Simulation summary

tetragonal Ni3Si in I4/mmm, no. 139 by rMS-RPBEl -> DOS near E_F (about ±0.4 eV) 0.944 states/eV per atom
cubic Ti3Ga2O in P4132, no. 213, mercury-for-gallium substitution, 1 out of 8 by HSE -> DOS near E_F (about ±0.4 eV) 0.309 states/eV per atom
Hf2Ta2Se7Te in Pm by r2SCAN+rVV10 -> DOS near E_F (about ±0.4 eV) 0.360 states/eV per atom
tetragonal Ti2RuB2 in P4/mbm, no. 127 by LDA -> DOS near E_F (about ±0.4 eV) 0.275 states/eV per atom
monoclinic La3Pd8Cu in Cm, no. 8, neutral lanthanum-site vacancy (next to 1 Cu, 3 La and 12 Pd), 36-site supercell by HSE -> DOS near E_F (about ±0.4 eV) 0.297 states/eV per atom
tetragonal TiNbGe in I4/mmm, no. 139 by r2SCAN+SOC -> DOS near E_F (about ±0.4 eV) 0.575 states/eV per atom
TiCo2Al3 in P4/mmm, Pb substituting for Al (8-fold site), 1 in 12 by HSE -> DOS near E_F (about ±0.4 eV) 0.349 states/eV per atom
Mg3Au2In in Pmc21 by vdW-DF2 -> DOS near E_F (about ±0.4 eV) 0.300 states/eV per atom